DFT (r2SCAN) predicts that the (100) surface of K2Sn3Te5 in C2/m (13.6 Å film) has a valence band maximum below the vacuum level of 3.88 eV.
DFT (LDA) gives a two-dimensional crystal of lead cadmium iodide PbCdI4 in C2/m (1 layer) a valence band maximum below the vacuum level of 6.37 eV.
hybrid DFT (HSE06) predicts that the (11-20) face of barium vanadium fluoride BaV2F6 in P-31m (8.3 Å film) (remark: not the ground state) has a valence band maximum below the vacuum level of 4.46 eV.
DFT (r2SCAN) gives a neutral Ga vacancy in a sheet of GaAlSe3 (30-atom cell) (remark: doubtful) a valence band maximum below the vacuum level of 5.70 eV.
DFT-PBEsol gives the (110) surface of CsYHgSe3 in Cmcm (4.1 Å film) a valence band maximum below the vacuum level of 4.93 eV.
hybrid DFT (HSE06) gives the (100) face of Zn2Cd3SeTe4 in I-4m2 (8.8 Å film) a valence band maximum below the vacuum level of 5.72 eV.
DFT (LDA) predicts that the (100) surface of TeO2 in Ima2 (10.4 Å film) (remark: doubtful: the cells may differ in a second way, such as a distortion that only some of them made, so their differences needn't come from the stated change) has a valence band maximum below the vacuum level of 7.04 eV.
DFT (r2SCAN) predicts that the (010) face of Sn2GeSi in P21/m (6.4 Å film, hydrogen-capped) has a valence band maximum below the vacuum level of 4.83 eV.
MS-PBEl gives the (100) face of CdAg2SiTe4 in I-42m (9.4 Å film) a valence band maximum below the vacuum level of 5.22 eV.
r2SCAN+rVV10 gives the (11-20) surface of KCrO2 in P63/mmc (6.1 Å film) (remark: not the ground state) a valence band maximum below the vacuum level of 1.84 eV.
DFT (LDA) predicts that a sheet of ReTe2 in P-1 (1 layer) has a valence band maximum below the vacuum level of 4.84 eV.
r2SCAN+rVV10 gives a sheet of PbGeI4 in C2/m (4 layers) a valence band maximum below the vacuum level of 6.22 eV.
HISS predicts that a slab cut parallel to the (001) plane of lead fluoride PbF3 (about 9 Å thick, with Cl for the outermost F) has a valence band maximum below the vacuum level of 8.91 eV.
rVV10 predicts that a two-dimensional crystal of Ni2SeS3 in P-3m1 (1 layer) has a valence band maximum below the vacuum level of 5.65 eV.
r2SCAN+D3(BJ) predicts that the (0001) face of francium rubidium antimonide Fr2RbSb in P63/mmc (12.0 Å film) has a valence band maximum below the vacuum level of 1.82 eV.
SCAN+rVV10 gives the (001) face of lanthanum bismuth oxide LaBiO4 in C2/c (10.3 Å film) a valence band maximum below the vacuum level of 5.99 eV.
DFT (LDA) predicts that the (010) face of barium selenide Ba2Se3 in Cmc21 (17.6 Å film) has a valence band maximum below the vacuum level of 4.18 eV.
vdW-DF3-opt2 predicts that the (100) face of rubidium lithium bromide RbLiBr2 in Immm (10.7 Å film) has a valence band maximum below the vacuum level of 6.04 eV.
r2SCAN+D3(BJ) predicts that a two-dimensional crystal of GeP in R3m (1 layer) has a valence band maximum below the vacuum level of 6.01 eV.
HSE12 predicts that the (100) face of vanadium molybdenum tantalum oxide VMoTaO6 in P-421m (9.5 Å film) has a valence band maximum below the vacuum level of 5.52 eV.
DFT (LDA) predicts that the (11-20) face of TlScGeBr6 in P312 (14.0 Å film) has a valence band maximum below the vacuum level of 6.66 eV.
DFT (r2SCAN) gives the (110) face of HfH2Se2 in C2/m (13.2 Å film) a valence band maximum below the vacuum level of 6.58 eV.
HISS gives a two-dimensional crystal of ZrTeS4 a valence band maximum below the vacuum level of 6.64 eV.
DFT (r2SCAN) predicts that the (100) face of Al2In3P2As3 in Imm2 (6.2 Å film) has a valence band maximum below the vacuum level of 5.32 eV.
HISS predicts that the (010) face of monoclinic EuI2 (8.1 Å film) has a valence band maximum below the vacuum level of 5.27 eV.
DFT (r2SCAN) predicts that the (010) surface of PbCdSnTe3 in Imm2 (9.4 Å film) has a valence band maximum below the vacuum level of 4.43 eV.
DFT (LDA) gives a two-dimensional crystal of Pb4S2TeSe (remark: doubtful) a valence band maximum below the vacuum level of 4.62 eV.
HISS+SOC gives the (100) face of scandium tantalum oxide ScTaO4 in Pmn21 (7.8 Å film) a valence band maximum below the vacuum level of 9.12 eV.
r2SCAN+D3(BJ)-ATM gives the (100) surface of Ga5As4Sb in I-4 (13.6 Å film) a valence band maximum below the vacuum level of 4.83 eV.
DFT (LDA) gives the (11-20) surface of Sr2AsCl in R-3m (4.5 Å film) a valence band maximum below the vacuum level of 3.36 eV.
HISS predicts that the (101) face of beta-CdAg2I4 in I-42m (22.7 Å film) has a valence band maximum below the vacuum level of 7.14 eV.
TASK gives the (11-20) surface of LaCuS2 in P3m1 (12.1 Å film) a valence band maximum below the vacuum level of 3.69 eV.